A C atom (in C2H8NSi; bonded to 3 H and N; one of 2 alike) of reacted SiH3(NMe2) (split into C2H8NSi (on O) and H (on Si)) on surface of dried amorphous SiO2, with exposed Si atoms under strain and 1.4 free OH per square nanometre (coverage 0.69 × 10¹⁴ cm⁻²) was studied in HSE06 ΔSCF on r2SCAN+rVV10 geometries (remark: its lab check passed, but had no case like this; one small patch, and a learned potential made the glass; the surface is metastable, as it has a lower form; other products may be lower), where its C 1s core ionization energy (relative to the vacuum level of the surface with no adsorbate, calibrated using one experimental peak) equals 291.38 eV.
Within HSE06 ΔSCF on r2SCAN+rVV10 geometries, a C atom (in CHO2; bonded to H and 2 O) of reacted HCOOH (split into CHO2 (on Hf) and H (on N)) on aminated monoclinic HfO2(001) (bridging NH2: 3.8 nm⁻², bridging OH: 3.8 nm⁻²) (coverage 0.95 × 10¹⁴ cm⁻²) (remark: its lab check passed, but had no case like this; the surface is metastable, as it has a lower form; other products may be lower; less sure, as electrons probably drifted into a level that the hole pulls down) is found to have a C 1s core ionization energy (relative to the vacuum level of the surface with no adsorbate, calibrated using one experimental peak) of 293.90 eV.